TaCrN [P4/nmm], on the lattice of ZrCrN; OFR2; electronic DOS in a window of about ±0.2 eV centered on the Fermi energy 0.434 states/eV per atom
Ag8Al [I4/mmm], ε_biax = +1.5% in the (110) plane; r2SCAN+SOC; electronic DOS in a window of about ±0.2 eV centered on the Fermi energy 0.268 states/eV per atom; total energy per atom referenced to zero strain 2.362 meV atom⁻¹; mean in-plane stress σ_∥ (positive = tensile) 1.244 GPa
4H-silver, ε_biax = +2% in the (0001) plane; DFT (PBEsol); electronic DOS in a window of about ±0.2 eV centered on the Fermi energy 0.275 states/eV per atom; Fermi velocity averaged over the Fermi surface 13.44 10⁵ m/s; mean in-plane stress σ_∥ (positive = tensile) 3.633 GPa
HfTiTe4 [P2/m], pressurized to 3 GPa; r2SCAN+rVV10; electronic DOS in a window of about ±0.2 eV centered on the Fermi energy 0.325 states/eV per atom
HfZr4 [Immm], +1% biaxial strain in the (010) plane; WC; electronic DOS in a window of about ±0.2 eV centered on the Fermi energy 0.948 states/eV per atom
δ-AuSn; DFT-LDA; electronic DOS in a window of about ±0.2 eV centered on the Fermi energy 0.315 states/eV per atom; Fermi velocity averaged over the Fermi surface 11.43 10⁵ m/s
PtTiTe3S [P3m1]; r2SCAN+SOC; electronic DOS in a window of about ±0.2 eV centered on the Fermi energy 0.559 states/eV per atom; maximum local spin moment 0.278 μ_B; maximum absolute local orbital moment 0.006 μ_B
LaFeSb2 [P4/nmm]; r2SCAN meta-GGA (remark: not the ground state; doubtful); electronic DOS in a window of about ±0.2 eV centered on the Fermi energy 0.668 states/eV per atom
TiVC [Cmmm]; r2SCAN-L; electronic DOS in a window of about ±0.2 eV centered on the Fermi energy 0.572 states/eV per atom
ScCuSn [P63mc], lattice parameters set to ScPtSn values; optPBE-vdW; electronic DOS in a window of about ±0.2 eV centered on the Fermi energy 0.227 states/eV per atom
Ge3S3Se2Te [P3m1], on the lattice of Hf3S3Se2Te; optPBE-vdW; electronic DOS in a window of about ±0.2 eV centered on the Fermi energy 0.409 states/eV per atom
PbSi7 [P3m1]; r2SCAN+SOC; electronic DOS in a window of about ±0.2 eV centered on the Fermi energy 0.139 states/eV per atom
BaVNiP2 [I-4m2], +1.6% biaxial (110) strain at constant perpendicular cell length; mTASK; electronic DOS in a window of about ±0.2 eV centered on the Fermi energy 0.316 states/eV per atom; spin polarisation in the vicinity of the Fermi level 31.32 %; maximum local spin moment 1.834 μ_B
MgTiNiCu [F-43m]; SCAN; electronic DOS in a window of about ±0.2 eV centered on the Fermi energy 0.761 states/eV per atom; Fermi velocity averaged over the Fermi surface 3.590 10⁵ m/s
Ta2NbC2 [C2/c]; rev-vdW-DF2; electronic DOS in a window of about ±0.2 eV centered on the Fermi energy 0.372 states/eV per atom
BaSrTa2N2S4 [I4mm]; r2SCAN+rVV10; electronic DOS in a window of about ±0.2 eV centered on the Fermi energy 0.101 states/eV per atom